HISS run on near-interface Si dangling bond backed by three O, SiO2 on Si(001), 3.1 Å into the amorphous SiO2 from interface 1, total charge 0, reaction: Si• + NH3 → Si-NH2 + H (remark: one path at one site in one model; the bonds that change differ from those named; the products have a lower arrangement; not checked against measurements) finished: reverse barrier = 0.49 eV
r²SCAN+rVV10 run on Zn/O co-substituted B1-AlN (Zn on 4.17% of cation sites, O on 4.17% of anion sites), σ = 0, single SQS configuration, Al46Zn2N46O2 finished: crystal volume per cation-sublattice site = 16.56 Å³